Computed values

At the r²SCAN level, Sc2RuPd [Fm-3m] shows a λ of 0.076 and an average distance an electron travels between collisions at 300 K of 35.47 nm. At the TPSS level, CdCuGe2P4 [I-4, No. 82] shows an electronic DOS in a window of about ±0.2 eV centered on the Fermi energy of 0.479 states/eV per atom. According to r²SCAN, beta-V2N [P-31m, No. 162] has a density of 6.210 g/cm^3, a mean NN distance of 1.983 angstrom, a cell length a of 4.874 angstrom, a c-axis lattice parameter of 4.520 angstrom and a mean nearest-neighbour (NN) distance of vanadium for a coordination number of 3 of 1.983 angstrom. As measured, it has a density of 5.99 g/cm³ (specific gravity) and a = 4.91, c = 4.541 Å (β, hexagonal ε-Fe2N type, at nitrogen-rich phase boundary). At the SCAN level, IrAsSe [P213] (remark: doubtful: it includes the strain energy of another functional's geometry) shows a ΔHf of -0.60 eV atom⁻¹. At the GGA-PBEsol level, Mg2SrWO6 [C2/m, No. 12] (on the lattice of Cd2SrWO6) (remark: without LO-TO splitting) shows a highest phonon wavenumber at q = 0 (without LO–TO splitting) of 764 cm⁻¹. At the MACE-MPA-0+D3(BJ) (machine-learned potential) level, Ba2LaTaS6 [R-3] shows a lowest ω_opt(Γ) (< 0 if imaginary) of 36.75 cm⁻¹. At the MS0 level, Ba2SrSnO [P4/mmm, No. 123] (remark: doubtful: the cell and its end members may not have kept one structure) shows an energy of mixing ΔE_mix (reference states: Ba3SnO and Sr3SnO, both in space group Pm-3m) of 19.75 meV per atom. According to PET-OMat-S+D3(BJ) (machine-learned potential), lithium niobite (LiNbO2) (-2% uniaxial strain along [11-20]) has a strain energy Es of 4.862 meV per atom and a uniaxial stress (+ tensile, − compressive) of -8.014 GPa. At the MS2 level, Bi4As2Se3S [Cm, No. 8] shows a calculated Eg of 0.26 eV. According to RPA@r2SCAN, CaTaNO2 [P4mm, No. 99] has a ΔHf of -2.50 eV atom⁻¹. At the HSE level, KAu [Fm-3m, No. 225] shows an atomic volume of 40.2 Å3/atom. According to AM05, ScZrSn [I4mm, No. 107] has an atomic volume of 21.7 Å3/atom.